- tetragonal ThZnSnO in P4/nmm, #129: r2SCAN meta-GGA formation energy -1.7 eV per atom